According to optB86b-vdW on r2SCAN geometries, Rh impurity in molybdenum monophosphide (P-6m2) (chemical-potential range limited by precipitation of the pure elements or by vacancies forming spontaneously, without other compounds as competing phases) (remark: the same calculation in r2SCAN missed its lab check) has an equilibrium activation energy of diffusion by Mo vacancies, from its most stable site (Mo-rich) of 5.81 eV and an equilibrium activation energy of diffusion by Mo vacancies, from its most stable site (P-rich) of 4.44 eV.